Calculated properties

| Crystal | Symmetry | System | Functional | Remark | Result |
|---|---|---|---|---|---|
| 4H-carborundum | - | Nb-for-Si substitution, polytype 4H, cubic (k) Si site, charge state +1, N_def = 1E20 cm^-3, carrier scattering of phonons omitted | HSE06 (partly with r2SCAN force constants) + T-matrix and Boltzmann transport | the same calculation in r2SCAN missed its lab check on dopants that give free carriers; the defect's scattering is probably a little low; from a small supercell, whose images affect the defect strongly | mean phonon-defect scattering rate (2 THz) 0.84 ns⁻¹; mean phonon-defect scattering rate (3 THz) 7.3 ns⁻¹; mean phonon-defect scattering rate (4 THz) 94 ns⁻¹; mean phonon-defect scattering rate (6 THz) 250 ns⁻¹; mean phonon-defect scattering rate (8 THz) 92 ns⁻¹; mean phonon-defect scattering rate (12 THz) 72 ns⁻¹ |
| β-Ga2O3 | C2/m | Fe on Ga's site, octahedral Ga site, charge +2, 3 unpaired electrons, no free-carrier scattering, 1e20 defects/cm³ | r2SCAN + T-matrix and Boltzmann transport | this method missed its lab check on dopants that give free carriers; the defect's scattering is probably a little low; leaves out scattering by the defect's spin or reorientation; the change in the bonds probably reaches beyond the atoms calculated | mean phonon-defect scattering rate (1.5 THz) 2.5 ns⁻¹; mean phonon-defect scattering rate (2 THz) 8.6 ns⁻¹; mean phonon-defect scattering rate (3 THz) 35 ns⁻¹; mean phonon-defect scattering rate (4 THz) 62 ns⁻¹; mean phonon-defect scattering rate (6 THz) 76 ns⁻¹ |
| α-aluminium oxide | - | P-for-O substitution, q = +5, P relaxed into a vacancy–P_i-like complex, phonon–electron scattering omitted, n_def = 1 × 10^20 cm^-3 | HSE06 (partly with r2SCAN force constants) + T-matrix and Boltzmann transport | the same calculation in r2SCAN missed its lab check on dopants that give free carriers; the defect's scattering is probably a little low | mean phonon-defect scattering rate (2 THz) 5.4 ns⁻¹; mean phonon-defect scattering rate (3 THz) 41 ns⁻¹; mean phonon-defect scattering rate (4 THz) 350 ns⁻¹; mean phonon-defect scattering rate (6 THz) 380 ns⁻¹; mean phonon-defect scattering rate (8 THz) 330 ns⁻¹; mean phonon-defect scattering rate (12 THz) 320 ns⁻¹ |
| wurtzite zinc(II) oxide | No. 186 | Bi-for-Zn substitution, q = +1, defect density 1×10²⁰ cm⁻³, without phonon-carrier scattering | PBEsol (partly with r2SCAN force constants) + T-matrix and Boltzmann transport | the same calculation in r2SCAN missed its lab check on dopants that give free carriers; the defect's scattering is probably a little low; the longest shear waves are probably too slow | mean phonon-defect scattering rate (0.5 THz) 0.38 ns⁻¹; mean phonon-defect scattering rate (1 THz) 15 ns⁻¹ |